Calculated properties

Compound & Space group & Case & Functional & Remark & Result \\
\hline
product complex of the gas-phase silylation Rh(cod)Cp + SiH4 → Rh(SiH3)(cod) + CpH & - & singlet; cod: 1,5-cyclooctadiene & ωB97X-D3(BJ) & - & H–C distance (bond formed in the reaction) 1.10 Å; H-C MBO (bond formed on reaction) 0.95 \\
Al$_{3}$Sc & Pm$\bar{3}$m, No. 221 & Mo substituting for Sc at the (111) coherent twin boundary, mirror-related twin domains & r2SCAN (VASP) & - & ΔV$_{rel}$ at a site remote from the fault plane -10.1 Å^3 \\
the reaction Al(N(CH3)2)3* + CuI* → Al(N(CH3)2)3I* + Cu* on Al-terminated θ-CuAl2(001) & - & - & rev-vdW-DF2 & this method puts whole depositions too far uphill; the surface itself rearranges & ΔE$_{rxn}$ (species adsorbed separately) 0.10 eV \\
an O vacancy near the interface of Al2O3 on cation-terminated In0.5Ga0.5As(001) & - & 5.8 Å into the amorphous Al2O3 from interface 1, the upper cation-terminated (001) face of In0.5Ga0.5As against Al2O3, total charge +2, reaction: H in the O vacancy + H on a nearby anion → the vacancy + H2 & r2SCAN & one path at one site in one model; not checked against measurements & energy barrier from the initial state to the transition state 0.39 eV; back-reaction barrier, E$_{b}$,rev 0.04 eV; reaction energy (negative = exothermic) 0.34 eV \\
hexagonal Laves phase ReBe$_{2}$ & - & single-crystalline, (10$\bar{1}$1) top surface, I ∥ [$\bar{1}$2$\bar{1}$0], specularity parameter p = 0 at all surfaces & r2SCAN + a Boltzmann size-effect model & not checked against measurements; its bulk resistivity comes from a calculation that missed its lab check & ρ(295 K) of a square wire, w = h = 5 nm 37.7 μΩ cm; ρ(295 K) of a square wire, w = h = 10 nm 27.3 μΩ cm; ρ(295 K) of a square wire, w = h = 20 nm 22.1 μΩ cm \\
bare Ni(111) & - & ordered monolayer of the thiol C4H10S (R-SH → RS* + ½ H2, R = butyl), 5.5 molecules per nm², 2 per cell & BEEF-vdW on rev-vdW-DF2 geometries & this kind of calculation missed its lab check; such changes were mostly too negative & work-function modification Δϕ due to the coating -1.59 eV \\
C$_{2}$H$_{4}$ on Si-terminated tetragonal WSi$_{2}$(112) & - & - & detailed balance with unit sticking on r2SCAN+rVV10//rev-vdW-DF2 & the same calculation in rev-vdW-DF2 missed its lab check on binding energies & desorption rate constant at 200 °C, log10(k/s⁻¹) 0.6; desorption rate constant at 300 °C, log10(k/s⁻¹) 3.5; desorption rate constant at 400 °C, log10(k/s⁻¹) 5.5 \\
shorted capacitor of wurtzite Al0.67Sc0.33N (0001) on Pt(111) and under Al(111) & - & 8 cation planes thick, ordered alloy with zigzag chains of the rarer cation, fcc Pt and fcc Al strained to fit the film, abrupt single-domain model & spin-polarized r2SCAN+rVV10 on geometries relaxed without spin & not checked against measurements; an electrode reconstructed & up-polarity energy with respect to down polarity 2.14 J/m^2 \\
Si & - & substitutional bismuth, +1 charge state, 1 × 10²⁰ defects per cm³, excluding phonon scattering by free carriers & PBEsol (partly with r2SCAN force constants) + T-matrix and Boltzmann transport & the same calculation in r2SCAN missed its lab check on dopants that give free carriers; from a small supercell, whose images affect the defect strongly & average rate of phonon scattering by defects at 1 THz from bond-stiffness changes alone 0.013 ns⁻¹; average rate of phonon scattering by defects at 1.5 THz from bond-stiffness changes alone 0.079 ns⁻¹; average rate of phonon scattering by defects at 2 THz from bond-stiffness changes alone 0.35 ns⁻¹; average rate of phonon scattering by defects at 3 THz from bond-stiffness changes alone 18 ns⁻¹; average rate of phonon scattering by defects at 4 THz from bond-stiffness changes alone 59 ns⁻¹; average rate of phonon scattering by defects at 6 THz from bond-stiffness changes alone 35 ns⁻¹ \\
amorphous Si4O5N2 & - & one HF molecule, at one cell's bottleneck, in a ring of 8 Si, 1 N and 7 O atoms, centred 2.34 Å from the nearest atom of the undisturbed glass, closest contact H to O 1.80 Å, at the transition state & r2SCAN+rVV10 & a learned potential made the glass; for the intact gas, which may also react with the glass; one of the path's saddles is unconfirmed, so the barrier may be too low; the top is approximate, as no saddle converged & highest harmonic vibrational wavenumber of the guest in the rigid glass 3750 cm⁻¹; harmonic vibrational frequency of the guest's 2nd highest mode with the glass atoms frozen 650 cm⁻¹; 3rd highest harmonic frequency of the guest (host atoms fixed) 460 cm⁻¹; 4th highest guest harmonic frequency in the frozen-host approximation 250 cm⁻¹; 5th highest guest harmonic frequency in the frozen-host approximation 100 cm⁻¹ \\
(100)-oriented orthorhombic Hf$_{0.5}$Zr$_{0.5}$O$_{2}$ on amorphous SiO$_{2}$ & - & O atom (bonded to 2 Zr at 2.05 to 2.18 Å and 1 Hf at 2.06 Å; 2.5 Å from the defect's centre; 2.9 Å into the orthorhombic Hf0.5Zr0.5O2 from the interface) at an O vacancy (charge -2; 1.8 Å into the orthorhombic Hf0.5Zr0.5O2 from the interface) in a stack & r2SCAN ΔSCF on HSE06 geometries & atoms' shifts narrowly missed their lab check; one small model of the interface; the alloy is an ordered stand-in & O 1s chemical shift relative to the same atom in the absence of the defect -0.06 eV \\
bare Ru(0001) & - & reaction HfCl4 → HfCl3* + Cl* at a full inhibitor layer of acetic acid (bound by AcOH → C2H3O2* + ½ H2; 7.6 per nm²), 1.57 nm² cell & r2SCAN+rVV10 & not checked against measurements; the inhibitors move aside, over an unknown barrier & E$_{TS}$ − E(separated reactants) 1.37 eV; activation energy from the adsorbed state 1.74 eV; shift of the transition-state energy by the inhibitor, inhibited less uninhibited surface, each at its best site 4.18 eV; ΔE$_{r}$ for forming the adsorbed products from the non-interacting reactants 0.91 eV \\
pristine RuAl(110) & - & intact adsorbed ZnMe2, adsorbed at an areal density of 1.00/nm² & r2SCAN on r2SCAN+rVV10 geometries & at best metastable, as a reacted form is lower & work function with the adsorbate present 4.35 eV \\
gas-phase reaction [Cd(OtBu)2]2 → 2 Cd(OtBu)2 & - & - & a collision-limit estimate on ωB97M-V//PBE0-D3(BJ) & not checked against measurements & upper-bound log10 k(p→∞) at 200 °C, with k in s⁻¹ 1.2; upper-bound log10 k(p→∞) at 300 °C, with k in s⁻¹ 4.6; upper-bound log10 k(p→∞) at 400 °C, with k in s⁻¹ 7.0 \\
OH-terminated amorphous SiO$_{2}$ (4.1 OH nm⁻²) & - & Si atom (in a molecule with no bond to the surface; bonded to 2 H and 2 N) of intact adsorbed SiH2(NEt2)2, adsorbed at an areal density of 0.69/nm² & HSE06 ΔSCF on r2SCAN+rVV10 geometries & its lab check passed, but had no case like this; one small patch, and a learned potential made the glass; the surface is metastable, as it has a lower form & Si 2p3/2 core-level binding energy (CLBE, from the surface's pre-adsorption vacuum level, aligned to one measured peak) 106.35 eV; ΔBE(Si 2p3/2) vs. the substrate peak -2.56 eV \\
gas-phase dissociative ionization e⁻ + nPrNH2 → NH2CH2CH2 + CH3⁺ + 2 e⁻ & - & parent molecule: propylamine & ωB97M-V//ωB97X-D3(BJ) & - & 0 K thermochemical limit for the reaction 13.53 eV \\